Calculated properties

Formula & Symmetry & Method & Harmonic mean of the directional hole effective masses [m_0] \\
\hline
Si2GeSSe5 & P3m1 & r²SCAN-L & 0.426 \\